First-principles data

Compound  Space group  Case  Functional  Remark  Result
α-quartz O2Si  P3_221  Pd_Si  DFT-HSE06  -  Pd off-site displacement, q = -4 1.30 Å
alpha-Al2O3  R-3c  nearest-neighbor Mg_Al–N_O pair, charge -1, spin 1/2, about C1 symmetry, nucleus: Al with 1 N at 1.86 Å and 5 O at 1.86 to 2.01 Å, 1.86 Å from the atom with the most spin  r²SCAN on HSE06 geometries  the isotropic part lacks core polarization  a_iso(²⁷Al) -35.1 MHz; ²⁷Al dipolar hyperfine coupling b (A∥ = a_iso + 2b) 0.44 MHz